Calculated properties

Task: estimate the HSE06//r2SCAN+rVV10 result for the reaction HF(g) → HF(surface, split or whole) on α-quartz SiO2(0001) with 9.7 F per nm², after adsorbing 0.7 HF per nm² (1.44 nm² cell) (remark: not checked against measurements; a rebuilt layer, which a real surface needn't reach).
Answer: mean differential reaction energy over the range from zero to this coverage -0.35 eV

Task: estimate the PBEsol at r2SCAN's lattice result for a N substitutional on O paired with a Sr substitutional on Hf in ferroelectric orthorhombic HfO2 (charge -1, at a 3-fold site of O, C1 symmetry).
Answer: d(N–O) at the defect 1.533 Å

Task: estimate the r2SCAN+rVV10 result for (001)-oriented polar orthorhombic HfO2 (space group Pca2_1) between short-circuited (110)-oriented molybdenum electrodes (8 cation planes thick, bcc Mo strained to fit the film, abrupt single-domain model, polarization counted from cubic fluorite, with 1/2 O added and 1/2 H added for each outermost cation at its top interface, polarized toward the top interface) (remark: not checked against measurements).
Answer: out-of-plane polarization ratio P_mid-film/P_bulk 97 %

Q: What does r2SCAN+rVV10 give for a wurtzite Al0.86Sc0.14N(0001) capacitor with W-terminated WN(0001) electrodes under short-circuit boundary conditions (8 cation planes thick, ordered alloy with zigzag chains of the rarer cation, NiAs-type WN strained to fit the film, abrupt single-domain model, at the interface that the polarization points away from) (remark: not checked against measurements)?
A: The film–electrode spacing, measured from the outermost cations to the first electrode plane is 2.58 Å, the rumpling of the electrode's first atomic plane is 0.18 Å, the σ_Bader (electrode half next to the interface) is 3.62 e/nm², the average Bader charge per N atom in the film's outermost N layer is -2.08 e and the z(outermost N) − z(outermost cations) in the film (z pointing outward) is 0.86 Å.

Q: What does PBEsol on r2SCAN geometries give for Ir on Rh's site in RhAl (Pm-3m) (rich limits set by the pure elements or spontaneous vacancies, ignoring other compounds) (remark: not checked against measurements)?
A: The heat of solution of bulk iridium at the Rh-rich limit is 0.31 eV and the heat of solution of bulk iridium at the Al-rich limit is -1.63 eV.

Q: What does r2SCAN-D4//ωB97X-D3(BJ) give for the gas-phase protolysis Pt(CH3)3Cp + PH3 → Pt(CH3)2(PH2)Cp + CH4 (remark: the same calculation in ωB97M-V missed its lab check on transition metals' reaction enthalpies)?
A: The ΔH_rxn at 298 K is -90.8 kJ/mol.

Task: estimate the PBEsol on rescaled r2SCAN geometries result for an unsupported 1.12-nm-thick nanosheet with (0001) faces, made of Re (P63/mmc) (5 atomic layers) (remark: this method missed its lab check on elements' work functions).
Answer: work function 5.09 eV

Q: What does transition-state theory on HSE06-D3(BJ)//r2SCAN+rVV10 give for the reaction F* + H* → HF(g) (recombinative desorption) at two bonded surface atoms (Si-F and C-H) on otherwise H-passivated 4H-SiC (11-20) surface (1.07 nm² cell) (remark: r2SCAN+rVV10 missed its lab check on barriers; the products lie above the transition state)?
A: The log₁₀[k(1100 °C)/s⁻¹] for the barrier-crossing step is -0.1, the log₁₀[k(1350 °C)/s⁻¹] for the barrier-crossing step is 2.1 and the log₁₀[k(1600 °C)/s⁻¹] for the barrier-crossing step is 3.7.

Q: What does DFT (PBEsol) give for the band of the antisymmetric Mo-Cl stretch of Cl bonded to Ir and Mo (one mode per cell) at the reacting site after the step MoOCl4 → MoOCl3* + Cl* on bare Ir(111) (1.0 nm² cell) (remark: not checked against measurements; the product may have lower forms)?
A: The IR intensity per cell with the field normal to the surface is 0.0 km/mol.

Task: estimate the ωB97M-V//ωB97X-D3(BJ) result for the gas-phase addition of HCOOH to WO2Cl2 to form WO(HCOO)(OH)Cl2 (remark: not checked against measurements; part of the path wasn't followed, so the barrier may be higher).
Answer: enthalpy of the singlet transition state for step 2 of 2 relative to the separated reactants at 298 K -34.8 kJ/mol

Task: estimate the r2SCAN+rVV10 result for a neutral O atom on As's site in clean GaAs(111)B-(2×2) surface (1.66 nm² cell) (remark: this method missed its lab check; includes a rearrangement of the surface).
Answer: segregation energy from the fifth atomic layer to a threefold site in the top atomic layer (negative if favorable) -0.79 eV and energy change on moving the solute from the fifth to the third atomic layer (negative if favourable) -0.42 eV

Q: What does r2SCAN+rVV10 give for isolated V atom on substrate-free 1H-WSe2 single layer with a same-side Se vacancy pair on nearest-neighbour sites of the upper face (at the transition state for passing through)?
A: The h above the central plane of the sheet is -2.08 Å, the Bader effective charge of V, positive for electron loss is 1.07 e, the Hirshfeld moment on V is 1.22 μB, the net magnetic moment (spin) is 1 μB, the shortest vanadium–selenium distance is 2.28 Å and the shortest vanadium–tungsten distance is 2.33 Å.

Task: estimate the HSE06 on r2SCAN geometries result for a Zn atom (bonded to 4 O; 3.04 Å from the defect) at an O vacancy holding one H (charge +1; as H on metal; the missing O was bonded to 2 In and 1 Ga; nearest metals In at 2.1 Å, In at 2.3 Å, Ga at 2.7 Å, Zn at 3.0 Å and Ga at 3.2 Å) in amorphous 2:1:3 indium-gallium-zinc oxide (remark: such values missed their lab check; a learned potential made the glass; includes a lasting rearrangement of the glass).
Answer: C_Q(⁶⁷Zn) 24.5 MHz

Task: estimate the r2SCAN+rVV10//rev-vdW-DF2 result for the reaction AlH2(N(CH3)3)* → AlH(N(CH3)3)* + H* on Al-terminated Ni2Al3(10-11) (remark: this method puts whole depositions too far uphill).
Answer: reaction energy with each species adsorbed separately -0.05 eV

Q: What does harmonic transition-state theory on rev-vdW-DF2 give for the dissociation of SiI2* into SiI* and I* on the Si-terminated NbSi2(10-12) surface precovered with 15.6 Si atoms/nm² (1.53 nm² cell) (remark: this method missed its lab check on clean surfaces' barriers; the surface itself rearranges; the layer rearranges into a lower form than its reference; an adsorbed state may be short-lived; the layer has a lower arrangement that the search missed; the layer is metastable)?
A: The log10 k_fwd (s⁻¹) at 200 °C is 11.8, the log10 k_fwd (s⁻¹) at 300 °C is 11.9, the log10 k_fwd (s⁻¹) at 400 °C is 12.1 and the common logarithm of the rate constant of the back reaction in s⁻¹ per site, at 300 °C and unit coverages is 7.9.

Task: estimate the r2SCAN meta-GGA result for B solute at the Σ19 (116)/[1-10] symmetrical tilt grain boundary of bcc W (one solute atom per 0.62 nm²) (remark: this method missed its lab check).
Answer: lowest segregation energy, referenced to an interstitial site in bulk W (negative values favour segregation) -4.09 eV

Task: estimate the HISS result for a Si dangling bond (backed by three O) with added F near the interface of SiO2 on Si0.5Ge0.5(001) strained to Si (3.2 Å into the amorphous SiO2 from interface 2) (remark: one site in one model; the site was built around H, so may be tight; a lower structure may be missing; not checked against measurements).
Answer: binding energy with respect to atomic F (positive = exothermic binding), q = 0 → 0 7.10 eV, fluorine binding energy referenced to the free atom (Fermi energy at the Si0.5Ge0.5 valence-band maximum, positive if favourable) 7.10 eV, binding energy with respect to free atomic fluorine for a mid-gap Fermi level in Si0.5Ge0.5 (positive means favourable) 7.10 eV and fluorine binding energy referenced to the isolated atom in the n-type limit (Fermi energy at the CBM of Si0.5Ge0.5, positive if favorable) 7.10 eV

Task: estimate the binary-encounter-Bethe (BEB) theory on G0W0 levels//ωB97X-D3(BJ) result for gaseous TiCl3 (name: titanium trichloride) (remark: not checked against measurements).
Answer: total cross section for ionization by electron impact at 10 eV 0.0100 Å², total cross section for ionization by electron impact at 12 eV 0.0850 Å², total cross section for ionization by electron impact at 15 eV 1.82 Å², total cross section for ionization by electron impact at 20 eV 5.25 Å², total cross section for ionization by electron impact at 30 eV 9.56 Å² and total cross section for ionization by electron impact at 50 eV 12.9 Å²

Task: estimate the HSE06 hybrid DFT result for an Au substitutional on Zr in monoclinic ZrO2 (charge -2, spin 1/2, about C1 symmetry, nucleus: O with 3 Zr at 2.15 to 2.22 Å and 1 Au at 2.22 Å, 2.22 Å from the atom with the most spin).
Answer: a_iso(¹⁷O) -71.3 MHz, A_dip(¹⁷O) (A∥ = A_iso + 2A_dip) -20.9 MHz, ¹⁷O quadrupole coupling constant -2.70 MHz, asymmetry parameter of the electric-field-gradient (EFG) tensor 0.29, Voronoi spin population of the atom 0.125 electrons and s-orbital spin population in the atom's PAW sphere 0.009 electrons

Q: What does HSE06 on r2SCAN geometries give for a Zn atom (bonded to 4 O at 1.95 to 2.04 Å) in a-GaZnO (Ga:Zn = 1:2) (defect-free, quenched sample 7) (remark: such values missed their lab check; a learned potential made the glass)?
A: The C_Q(⁶⁷Zn) is 20.2 MHz.

Task: estimate the r2SCAN on r2SCAN+rVV10 geometries result for Al in place of Zr paired with a vacancy of O at the 180° domain wall on (010) in polar orthorhombic (Pca21) ZrO2 (with the tetragonal pattern kept and the polar layers in register, charge +1, defect at (0, 0, 0) and (0.25, -0.25, -0.25) of the non-polar parent's cell, 3-fold O site, one defect per 54 Å² of wall, wall moving with oxygen staying in its cation tetrahedron) (remark: not checked against measurements; the wall slides freely from some places; uncorrected for its images' field, which can attract the wall).
Answer: overall energy barrier for the domain wall to pass the defect, easier direction 0.372 eV and overall migration barrier of the domain wall past the defect in the harder direction 0.524 eV

Q: What does harmonic transition-state theory on rev-vdW-DF2 give for Al(CH3)3(a) → Al(CH3)2(a) + CH3(a) on chlorine-precovered rhodium (211) at 5.6 Cl nm⁻² (1.07 nm² cell) (remark: this method missed its lab check on clean surfaces' barriers; the saddle has no imaginary mode on a rigid slab; the layer rearranges into a higher form than its reference, and a lower one may exist; may be too fast, as any rise to the separated fragments isn't counted)?
A: The log₁₀ of the reaction probability per gas-surface collision at 300 °C, without blocking by the layer is 0.0.

Q: What does LAK with a full core hole on r2SCAN geometries give for an O atom (neighbours Zn at 1.93 Å (which has 4 O), In at 2.06 Å (5 O), In at 2.19 Å (6 O), In at 2.52 Å (5 O)) in a-InZnO (In:Zn = 1:1) (defect-free, quenched sample 6, rearranged to a lower form, 1 eV broadening, energy scale calibrated to ZnO's measured peak) (remark: not checked against measurements; a learned potential made the glass)?
A: The maximum cross-section σ_max of the 1st of 4 O K-edge absorption peaks is 0.75 Mb, the peak absorption cross section at the oxygen K edge (2nd peak out of 4) is 0.82 Mb, the absolute height of the 3rd of 4 oxygen K-edge absorption peaks is 0.59 Mb and the O K-edge XAS peak cross-section (peak 4 of 4) is 0.35 Mb.

Q: What does r2SCAN on HSE06 geometries give for a Be substitutional on B paired with a C substitutional on B in hexagonal BN (at the measured lattice, charge -1, spin 1/2, about Cs symmetry, nucleus: N with 1 C at 1.40 Å and 2 B at 1.44 to 1.46 Å, 1.4 Å from the atom with the most spin) (remark: in a test radical the isotropic part was over 25% off the all-electron value)?
A: The ¹⁴N isotropic hyperfine coupling constant is -5.66 MHz and the nitrogen-14 anisotropic hyperfine parameter (A∥ − a)/2 is 0.56 MHz.

Task: estimate the rev-vdW-DF2//r2SCAN+rVV10 result for the etch step (*Si)(*SiH)2SiI + HI(g) → (*Si)(*SiH)SiI2 + *SiH2 (HI breaking the Si-Si chain bond) on slab of Si(110) whose top-layer atoms are each capped with one H (1.25 nm² cell) (remark: r2SCAN+rVV10 missed its lab check on barriers; no saddle was found).
Answer: activation barrier relative to the adsorbed reactants 1.80 eV

Q: What does r2SCAN+rVV10//rev-vdW-DF2 give for atomic Si adsorbed on Si-terminated Mo3Si(110) precovered with 17.7 Si per nm² (1.35 nm² cell) (remark: the same calculation in rev-vdW-DF2 missed its lab check on clean surfaces; the surface itself rearranges; the search may have missed a lower arrangement of the layer)?
A: The formation energy relative to SiH4(g) and H2(g) is -0.05 eV and the change in adsorption energy relative to the clean surface (positive = weaker binding) is 0.46 eV.

Task: estimate the rev-vdW-DF2 result for a single Rh-for-Ru substitution in the terminating Al/Ru plane of RuAl(110).
Answer: h_Rh above the clean-surface top atomic plane -0.04 Å, shift of Rh from its lattice site 0.02 Å, Rh–Al nearest-neighbour distance 2.56 Å, Rh–Ru nearest-neighbour distance 2.96 Å, AIM atomic charge q_Rh -1.66 e and maximum displacement of the host atoms 0.02 Å

Task: estimate the r2SCAN+rVV10 on rescaled r2SCAN geometries result for N at a vacancy trap on the Al sublattice of Ti2AlC (P63/mmc) (N next to 2 Al and 2 Ti, including the vacancy's formation, N taken from NH3 with release of H2, removed Al referred to the pure element) (remark: not checked against measurements).
Answer: E_sol (no ZPE) 2.44 eV and solution energy with zero-point vibrational energy (ZPVE) evaluated at the r2SCAN level 1.99 eV

Q: What does PBEsol on HSE06 geometries give for Rh on Ge's site in rutile GeO2 (P42/mnm) (charge +1, spin 1, about D2h symmetry, nucleus: Rh with 6 O at 1.91 to 1.92 Å, part of the defect and with the most spin) (remark: transition-metal guests' couplings missed their lab check; the orbital term is left out, and may be large)?
A: The ¹⁰³Rh isotropic hyperfine parameter a is 23.1 MHz and the anisotropic ¹⁰³Rh hyperfine constant b (A∥ = a + 2b) is -8.91 MHz.

Q: What does optB88-vdW//rev-vdW-DF2 give for the reaction Ni(Me-amd)2* → Ni(CH3NC(CH3)NCH2)(Me-amd)* + H* on Al/Ni-terminated NiAl(110) precovered with 2.4 Me-amd per nm² (1.64 nm² cell, Me-amd: N,N'-dimethylacetamidinate) (remark: the same calculation in rev-vdW-DF2 missed its lab check on clean surfaces' barriers; any barrier to entering the layer is left out)?
A: The TS energy vs. gas-phase reactant is -0.51 eV.

Task: estimate the r2SCAN+rVV10 result for TiO2-ended tetragonal SrTiO3(001) after HF adsorption at 5.0 per nm² on the bare surface (1.21 nm² cell) (remark: a rebuilt layer, which a real surface needn't reach).
Answer: vacuum-referenced VBM of the slab's upper half -6.76 eV and LUMO level of the upper half of the slab relative to vacuum -4.29 eV

Q: What does HSE06 on r2SCAN geometries give for a Zn atom (bonded to 4 O; 2.39 Å from the defect) at interstitial H (charge +1; as a hydroxyl; nearest metals Zn at 2.4 Å, Zn at 2.4 Å, Zn at 2.6 Å, Ga at 2.8 Å and Zn at 2.8 Å) in amorphous In-Ga-Zn oxide (In:Ga:Zn = 1:3:6) (remark: such values missed their lab check; a learned potential made the glass; includes a lasting rearrangement of the glass)?
A: The C_Q(⁶⁷Zn) is -29.5 MHz.